DFT results

Task: estimate the mBEEF result for CsMg4SbAs2 (P4/mmm).
Answer: hole mass (harmonic mean over directions) 1.279 m_e

Task: estimate the r²SCAN+D3(BJ) result for Cs4Rb4ZnHgBi4 (C2/m) (at 1.5 GPa) (remark: doubtful).
Answer: hole mass (harmonic mean over directions) 1.063 m_e

Task: estimate the r2SCAN meta-GGA result for cesium gold arsenide (Cs2AuAs) (Cmcm) (at the lattice parameters of Cs2AuSb).
Answer: hole mass (harmonic mean over directions) 1.138 m_e

Task: estimate the r²SCAN+D3(BJ) result for potassium fluoride (KF5) (I4_1/amd).
Answer: hole mass (harmonic mean over directions) 0.539 m_e

Q: What does r²SCAN+rVV10 give for C3H5N3O8 (Cmc2_1) (remark: doubtful)?
A: The hole mass (harmonic mean over directions) is 5.830 m_e.

Task: estimate the HSE12s result for Sr2SOCl2 (C2) (remark: doubtful).
Answer: hole mass (harmonic mean over directions) 2.230 m_e

Q: What does DFT (PBEsol) give for lead tin telluride (Pb3SnTe4) (C2/m) (-1% (001) biaxial strain) (remark: doubtful: the gap is so narrow that the bands may be inverted)?
A: The hole mass (harmonic mean over directions) is 0.074 m_e.

Q: What does r2SCAN meta-GGA give for PbCl2-type CdF2 (+2% (010) biaxial strain) (remark: doubtful: two programs disagree under PBEsol)?
A: The hole mass (harmonic mean over directions) is 5.576 m_e.

Q: What does r2SCAN meta-GGA give for RbHgCO3F (P-6m2) (at the lattice parameters of RbCdCO3F) (remark: doubtful)?
A: The hole mass (harmonic mean over directions) is 1.758 m_e.

Task: estimate the DFT-LDA result for sodium cadmium bromide (Na2CdBr4) (Cmmm) (-1.5% [001] uniaxial strain) (remark: doubtful).
Answer: hole mass (harmonic mean over directions) 1.590 m_e

Task: estimate the r²SCAN+rVV10 result for α-Mg2C3 (P = 6 GPa).
Answer: hole mass (harmonic mean over directions) 1.175 m_e and median energy of the optical transitions 5.184 eV

Task: estimate the r²SCAN+D3(BJ) result for C3I3N3 (R-3c) (remark: doubtful).
Answer: hole mass (harmonic mean over directions) 3.058 m_e